DFT results

Compound, Space group, Method, Result
CaLiN, P4_2/mmc, PBEsol, elastic stiffness c13 34.69 GPa; elastic stiffness c33 124.0 GPa; elastic stiffness c44 33.48 GPa; Poisson's ratio (Voigt–Reuss–Hill average) 0.258; isotropic aggregate VP 7.395 km s⁻¹; transverse sound velocity vt of the polycrystalline aggregate 4.224 km s⁻¹
Al3CuAs2Se2, P-4m2, PBEsol, elastic stiffness c13 57.31 GPa; elastic stiffness c33 100.6 GPa; elastic stiffness c44 43.02 GPa; Poisson's ratio (Voigt–Reuss–Hill average) 0.300; isotropic aggregate VP 5.248 km s⁻¹; transverse sound velocity vt of the polycrystalline aggregate 2.803 km s⁻¹
Al5As2Sb3, R3m, PBEsol, elastic stiffness c13 32.16 GPa; elastic stiffness c33 116.5 GPa; elastic stiffness c44 28.23 GPa; Poisson's ratio (Voigt–Reuss–Hill average) 0.271; empirically estimated Vickers hardness 4.832 GPa; isotropic aggregate VP 5.004 km s⁻¹
CdSrOSe, P6_3mc, PBEsol, elastic stiffness c13 40.84 GPa; elastic stiffness c33 72.06 GPa; elastic stiffness c44 25.13 GPa; Poisson's ratio (Voigt–Reuss–Hill average) 0.317; isotropic aggregate VP 4.031 km s⁻¹; transverse sound velocity vt of the polycrystalline aggregate 2.085 km s⁻¹
RbHI2, I4/mcm, PBEsol, elastic stiffness c13 5.94 GPa; elastic stiffness c33 11.58 GPa; elastic stiffness c44 4.14 GPa; Poisson's ratio (Voigt–Reuss–Hill average) 0.277; isotropic aggregate VP 2.077 km s⁻¹; transverse sound velocity vt of the polycrystalline aggregate 1.153 km s⁻¹
V3Ti, P4/mmm, vdW-DF3-opt1, elastic stiffness c13 141.6 GPa; elastic stiffness c33 227.3 GPa; elastic stiffness c44 16.44 GPa; Poisson's ratio (Voigt–Reuss–Hill average) 0.427; isotropic aggregate VP 5.825 km s⁻¹; transverse sound velocity vt of the polycrystalline aggregate 2.083 km s⁻¹
LaCu2Si, R-3m, PBEsol, elastic stiffness c13 56.10 GPa; elastic stiffness c33 138.1 GPa; elastic stiffness c44 32.19 GPa; Poisson's ratio (Voigt–Reuss–Hill average) 0.295; isotropic aggregate VP 4.829 km s⁻¹; transverse sound velocity vt of the polycrystalline aggregate 2.604 km s⁻¹
CsKRb2Mg4Bi4, I4mm, PBEsol, elastic stiffness c13 11.16 GPa; elastic stiffness c33 25.63 GPa; elastic stiffness c44 8.06 GPa; Poisson's ratio (Voigt–Reuss–Hill average) 0.244; isotropic aggregate VP 2.635 km s⁻¹; transverse sound velocity vt of the polycrystalline aggregate 1.534 km s⁻¹
Zn2NbTi, P4/mmm, PBEsol, elastic stiffness c13 116.1 GPa; elastic stiffness c33 199.1 GPa; elastic stiffness c44 121.2 GPa; Poisson's ratio (Voigt–Reuss–Hill average) 0.308; isotropic aggregate VP 5.502 km s⁻¹; transverse sound velocity vt of the polycrystalline aggregate 2.896 km s⁻¹
Al2CO, R-3m, PBEsol, elastic stiffness c13 84.66 GPa; elastic stiffness c33 404.5 GPa; elastic stiffness c44 107.7 GPa; Poisson's ratio (Voigt–Reuss–Hill average) 0.230; isotropic aggregate VP 10.32 km s⁻¹; transverse sound velocity vt of the polycrystalline aggregate 6.116 km s⁻¹
HfGeO4, P-42_1m, PBEsol, elastic stiffness c13 152.8 GPa; elastic stiffness c33 470.7 GPa; elastic stiffness c44 114.5 GPa; Poisson's ratio (Voigt–Reuss–Hill average) 0.279; isotropic aggregate VP 6.814 km s⁻¹; transverse sound velocity vt of the polycrystalline aggregate 3.774 km s⁻¹
CaNbNO2, P4mm, PBEsol, elastic stiffness c13 86.75 GPa; elastic stiffness c33 86.54 GPa; elastic stiffness c44 38.84 GPa; Poisson's ratio (Voigt–Reuss–Hill average) 0.304; isotropic aggregate VP 6.072 km s⁻¹; transverse sound velocity vt of the polycrystalline aggregate 3.223 km s⁻¹
Co3Fe2Ge, P-3m1, PBEsol, elastic stiffness c13 125.9 GPa; elastic stiffness c33 380.7 GPa; elastic stiffness c44 74.02 GPa; maximum site-projected spin moment 2.771 Bohr magnetons; Poisson's ratio (Voigt–Reuss–Hill average) 0.315; isotropic aggregate VP 6.018 km s⁻¹
BeBaSbH, P3m1, PBEsol, elastic stiffness c13 27.98 GPa; elastic stiffness c33 77.73 GPa; elastic stiffness c44 42.41 GPa; Poisson's ratio (Voigt–Reuss–Hill average) 0.193; isotropic aggregate VP 4.349 km s⁻¹; transverse sound velocity vt of the polycrystalline aggregate 2.682 km s⁻¹
GaAlPdBa, R3m, PBEsol, elastic stiffness c13 27.50 GPa; elastic stiffness c33 74.33 GPa; elastic stiffness c44 14.15 GPa; ħω_p (directional average) 4.135 eV; ab-plane unscreened plasma frequency 4.595 eV; orientationally averaged ρλ figure of merit 15.32 10⁻¹⁶ Ω m²
Sc2SiTe, R-3m, PBEsol, elastic stiffness c13 55.46 GPa; elastic stiffness c33 116.6 GPa; elastic stiffness c44 59.96 GPa; Poisson's ratio (Voigt–Reuss–Hill average) 0.269; isotropic aggregate VP 5.279 km s⁻¹; transverse sound velocity vt of the polycrystalline aggregate 2.969 km s⁻¹
BaSb2B2O7, R32, r2SCAN, elastic stiffness c13 47.60 GPa; elastic stiffness c33 94.42 GPa; elastic stiffness c44 22.43 GPa; Poisson's ratio (Voigt–Reuss–Hill average) 0.309; isotropic aggregate VP 5.035 km s⁻¹; transverse sound velocity vt of the polycrystalline aggregate 2.647 km s⁻¹
NbGe2, I4/mmm, PBEsol, elastic stiffness c13 78.56 GPa; elastic stiffness c33 336.0 GPa; elastic stiffness c44 157.1 GPa; ħω_p (directional average) 5.291 eV; ab-plane unscreened plasma frequency 5.655 eV; intraband plasma frequency ωp (E ∥ c) 4.475 eV
PdSrO3, P6_3mc, PBEsol, elastic stiffness c13 29.86 GPa; elastic stiffness c33 231.9 GPa; elastic stiffness c44 1.94 GPa; Poisson's ratio (Voigt–Reuss–Hill average) 0.377
ScInAlN3, P3m1, PBEsol, elastic stiffness c13 99.82 GPa; elastic stiffness c33 439.1 GPa; elastic stiffness c44 112.4 GPa; Poisson's ratio (Voigt–Reuss–Hill average) 0.251; isotropic aggregate VP 8.044 km s⁻¹; transverse sound velocity vt of the polycrystalline aggregate 4.639 km s⁻¹
HfZrCN, P4/mmm, r2SCAN, elastic stiffness c13 110.6 GPa; elastic stiffness c33 574.5 GPa; elastic stiffness c44 183.9 GPa; Poisson's ratio (Voigt–Reuss–Hill average) 0.197; isotropic aggregate VP 7.234 km s⁻¹; transverse sound velocity vt of the polycrystalline aggregate 4.444 km s⁻¹
Pb6STe5, P-3m1, PBEsol, elastic stiffness c13 36.51 GPa; elastic stiffness c33 66.27 GPa; elastic stiffness c44 45.84 GPa; Poisson's ratio (Voigt–Reuss–Hill average) 0.255; isotropic aggregate VP 3.177 km s⁻¹; transverse sound velocity vt of the polycrystalline aggregate 1.823 km s⁻¹
ScAsO3, R3m, LDA, elastic stiffness c13 61.75 GPa; elastic stiffness c33 98.84 GPa; elastic stiffness c44 25.21 GPa; Poisson's ratio (Voigt–Reuss–Hill average) 0.349; isotropic aggregate VP 5.943 km s⁻¹; transverse sound velocity vt of the polycrystalline aggregate 2.865 km s⁻¹
YRbSeTe, R3m, PBEsol, elastic stiffness c13 20.99 GPa; elastic stiffness c33 59.66 GPa; elastic stiffness c44 22.35 GPa; Poisson's ratio (Voigt–Reuss–Hill average) 0.248; isotropic aggregate VP 3.575 km s⁻¹; transverse sound velocity vt of the polycrystalline aggregate 2.070 km s⁻¹